DFT results

CuAu-I Ga0.5Al0.5As, Mn substituting for Al, an ordered alloy by DD-RSH-CAM -> nearest-neighbour Mn–As distance, charge state 0 2.53 angstrom, Mn off-site displacement, q = 0 0.00 angstrom, nearest-neighbour Mn–As distance, charge state -1 2.54 angstrom, Mn off-site displacement, q = -1 0.01 angstrom
luzonite Ga0.75Al0.25As, Mn substituting for Al, an ordered alloy by DD-RSH-CAM -> nearest-neighbour Mn–As distance, charge state 0 2.53 angstrom, Mn off-site displacement, q = 0 0.01 angstrom, nearest-neighbour Mn–As distance, charge state -1 2.54 angstrom, Mn off-site displacement, q = -1 0.00 angstrom